First-principles data

Formula	Space group	Case	Functional	Result
Ca<sub>5</sub>Mg<sub>4</sub>Al	P4/mmm, No. 123	-	r2SCAN meta-GGA	lattice constant a 3.901 Å; lattice constant c 19.74 Å
Cd2Mg2STe3	Cm	-	r2SCAN meta-GGA	lattice constant a 7.734 Å; lattice constant b 4.468 Å; lattice constant c 14.65 Å; density 4.516 g/cm³; mean distance to the nearest neighbour 2.703 Å; mean distance from Mg to its 4 nearest neighbours 2.721 Å
RuPdAs	F-43m, No. 216	phosphorus replacing arsenic (P<sub>As</sub>), on 1 of 16 sublattice sites	r2SCAN meta-GGA	lattice constant a 5.735 Å; mean distance from the doped site to its 8 nearest neighbours 2.426 Å; change in volume per atom -0.583 %
Cd2SeTe	P3m1	-	HSE06 hybrid DFT	lattice constant a 8.990 Å; lattice constant c 14.68 Å
La<sub>2</sub>ZnGe	Fm-3m, No. 225	-	r2SCAN meta-GGA	lattice constant a 7.490 Å
AlB2-type NbB2	P6/mmm	Cu substituting for Nb, 1 in 8	r2SCAN meta-GGA	lattice constant a 3.093 Å; lattice constant c 3.339 Å; mean distance from the doped site to its 12 nearest neighbours 2.463 Å; change in volume per atom -0.208 %
potassium dichloroiodate	P6<sub>3</sub>/mmc, No. 194	sodium replacing potassium (Na<sub>K</sub>), on 1 of 8 sublattice sites	r2SCAN meta-GGA	lattice constant a 4.877 Å; lattice constant c 15.61 Å; mean distance from the doped site to its 6 nearest neighbours 2.874 Å; change in volume per atom -3.405 %
In2CoNiSb2	-	(11-20) film, about 9 Å thick ({110} on the underlying cubic axes)	DFT (PBEsol)	lattice constant a 7.517 Å; lattice constant b 7.530 Å; mean distance to the nearest neighbour 2.584 Å; height between the outermost atoms 6.760 Å
Ba<sub>2</sub>Cd<sub>2</sub>As<sub>3</sub>	C2/m, No. 12	copper replacing cadmium (Cu<sub>Cd</sub>) (site 2 of 2), on 1 of 12 sublattice sites	r2SCAN meta-GGA	lattice constant a 17.39 Å; lattice constant b 4.524 Å; lattice constant c 12.93 Å; change in volume per atom -0.542 %
CsLi<sub>2</sub>YBr<sub>6</sub>	P1, No. 1	-	HSE06 hybrid DFT	lattice constant a 7.413 Å; lattice constant b 7.784 Å; lattice constant c 7.958 Å
Ca3Pd4Al4	I-42m	-	r2SCAN meta-GGA	lattice constant a 7.717 Å; lattice constant c 7.717 Å
Pb5HgTe6	C2/m	Se substituting for Te (site 1 of 2), 1 in 24	DFT (PBEsol)	lattice constant a 7.786 Å; lattice constant b 13.53 Å; lattice constant c 7.838 Å; mean distance from the doped site to its 6 nearest neighbours 3.136 Å; change in volume per atom -0.378 %
HfTi3Mo4C8	P-1	Si substituting for C (site 2 of 3), 1 in 24	r2SCAN meta-GGA	lattice constant a 5.403 Å; lattice constant b 5.419 Å; lattice constant c 6.245 Å; mean distance from the doped site to its 6 nearest neighbours 2.424 Å; change in volume per atom 3.003 %
Sc3BiTe2	I4/mmm	-	r2SCAN meta-GGA	lattice constant a 4.192 Å; lattice constant c 17.79 Å; density 6.364 g/cm³; mean distance to the nearest neighbour 2.958 Å; shortest distance between two atoms 2.956 Å
Bi<sub>5</sub>SbS<sub>4</sub>Te<sub>5</sub>	Cm, No. 8	-	r²SCAN+D3(BJ)	lattice constant a 20.39 Å; lattice constant b 4.212 Å; lattice constant c 13.77 Å; density 6.932 g/cm³; mean distance to the nearest neighbour 2.860 Å; β of the conventional cell 128.5 °
ordered In<sub>0.6</sub>Ga<sub>0.4</sub>Sb	F222, No. 22	-	r2SCAN meta-GGA	lattice constant a 6.376 Å; lattice constant b 6.377 Å; lattice constant c 32.08 Å